At the HSE level, Mg4CdHgS6 (space group P1) shows an electron effective mass m* of 0.26 m₀. At the BEEF-vdW level, AlGa3TeSeS2 (space group P1) (P1 order with 50% unlike pairs) (remark: doubtful) shows an electron effective mass m* of 0.24 m₀.